- ZnCdSeTe [R3m, rhombohedral], (10-10)-plane biaxial strain: +1.2%: Stillinger-Weber (force field) cell volume per atom 28.2 A^3/atom
- Ba2AgSb [Fm-3m], +3% biaxial strain in the (001) plane, other dimensions held: PBEsol (remark: doubtful) total energy per atom referenced to zero strain 14.43 meV per atom
- Ge₃Si₃N₈ [R-3m, rhombohedral], under biaxial strain of +1.5% in the (0001) plane, other dimensions fixed: RPBE direction-averaged hole mass m_h (harmonic mean) 0.834 m0
- K3Cu3As2 [R-3m], +3% biaxial strain in the (0001) plane: SevenNet-0 (machine-learned potential) cell volume per atom 25.8 A^3/atom
- Ni₅Pd₃CoFe₃ [Pmm2, orthorhombic]: LDA (remark: doubtful: it includes the strain energy of another functional's geometry) formation energy 0.04 eV per atom
- orthorhombic perovskite TiBaO₃: PBE lowest optical-branch frequency at the BZ center (negative for an imaginary mode) -50.68 cm^-1, mean electronic dielectric constant ε_∞ 5.561, direction-averaged n(0) 2.358 [observed: refractive index = 2.395 (orthorhombic, at 589 nm, least principal value); TiBaO3 (P4mm): electronic permittivity = 5.8 (square of refractive index)]
- NiPtCoFe [Pmm2, orthorhombic], uniaxial strain ε = -0.8% along [010]: PET-OMat-S (machine-learned potential) cell volume per atom 12.4 A^3/atom
- ZrHf₅Sc₂N₂ [Amm2, orthorhombic], (100)-plane biaxial strain: -0.75%: PBE calculated band-gap energy 0.00 eV
- TiHf₃Se₈, nanosheet, uniaxial ΔL/L_0 = +0.5% along the in-plane direction orthogonal to a shortest lattice vector: PBE (remark: doubtful: the gap is so narrow that the bands may be inverted) direction-averaged hole mass m_h (harmonic mean) 0.150 m0
- B₃AlN₂As₂ [P3m1, trigonal], in the unit cell of B₃AlN₂P₂: LDA D(E) averaged from about 0.2 eV below to about 0.2 eV above E_F 0.034 states/eV per atom
- Na₃Sb [Pmm2, orthorhombic]: PBE D(E) averaged from about 0.2 eV below to about 0.2 eV above E_F 0.267 states/eV per atom, mean Fermi velocity ⟨v_F⟩ 6.471 10⁵ m/s
- Ni₄Co₃Ge₄ [P3m1, trigonal], (11-20)-plane biaxial strain: +0.5%: PBEsol cell volume per atom 11.9 A^3/atom
- GaInSeTe, nanosheet: PBEsol unit-cell parameter a 4.008 Å, mean distance to the closest neighbouring atom 2.619 Å, thickness d from the bottommost to the topmost atom 5.206 Å
- HfSSe [P3m1, trigonal], (0001)-plane biaxial strain: +0.5%: MACE-MPA-0+D3(BJ) (machine-learned potential) lowest optical-branch frequency at the BZ center (negative for an imaginary mode) 125.7 cm^-1
- GeSi9C2 [P3m1], +2.25% biaxial strain in the (0001) plane, other dimensions held: GFN1-xTB (tight binding) D(E) averaged from about 0.4 eV below to about 0.4 eV above E_F 0.071 states/eV per atom, total energy per atom referenced to zero strain 13.14 meV per atom, ⟨σ_∥⟩ (tension positive) 5.178 GPa
- CSi₂O₆ [C222, orthorhombic]: SevenNet-l3i5 (machine-learned potential) formation energy -2.08 eV per atom
- Pt₂AgNi [P4/mmm, tetragonal]: EAM (force field) bulk modulus B 223 GPa
- rocksalt NaCl: HSE06 calculated minimum direct band gap 6.459 eV [observed: band gap = 8.5 eV (NaCl structure, approximate value)]
- Pb₂Se₂VO₈Cl [P2₁, monoclinic], +2.25% shear, axes [010] and [100]: RPBE direction-averaged hole mass m_h (harmonic mean) 3.863 m0
- Hf2S3Se, sheet, +3% uniaxial strain in its plane, at right angles to a shortest lattice vector, other dimensions held: PBE mean distance to the closest neighbouring atom 2.576 Å, thickness d from the bottommost to the topmost atom 3.012 Å, shortest center-to-vertex distance in the S coordination polyhedron 2.547 Å, distance from sulfur to the furthest atom in its first coordination sphere 2.582 Å
- Ta3Nb3C4N2 [Pm], +4.5% uniaxial strain along [001]: r²SCAN cell volume per atom 12.2 A^3/atom
- Ru₆TiGe₃Si₃ [P3m1, trigonal]: PBE net spin moment 0.09 Bohr magnetons per atom
- MnCoNi2 [Pmmm], -3.6% uniaxial strain along [100]: PET-OMat-S (machine-learned potential) total energy per atom referenced to zero strain 7.365 meV per atom, σ_uniaxial (tensile > 0) -5.417 GPa
- Cs2ClBr [P4/mmm]: WC formation energy -2.19 eV per atom